When an In atom (bonded to 5 O; to 6 O without the defect; 2.49 Å from the defect) at an O vacancy holding one H (charge +1; as H on metal; the missing O was bonded to 2 In, 1 Ga and 1 Zn; nearest metals Ga at 1.8 Å, Zn at 2.0 Å, In at 2.5 Å, In at 3.1 Å and In at 3.7 Å) in low-density amorphous InGaZnO4 (5.24 g/cm³) is calculated with HSE06 on r²SCAN geometries (remark: such values missed their lab check, which had only other elements; a learned potential made the glass), the ¹¹⁵In NMR quadrupolar coupling parameter C_Q is -294 MHz.